r2SCAN+rVV10 gives InGeSbSe₄ in R3m a volume of 25 Å³ per atom. r²SCAN predicts that TiSnTe4 in I-4 has a volume of 38 Å³ per atom. r²SCAN gives CdZnS2 in P3m1 (-1% biaxial strain in the (0001) plane) a volume of 22 Å³ per atom. SevenNet-l3i5 (machine-learned potential) gives Lu₂B in Fm3̄m a volume of 21 Å³ per atom.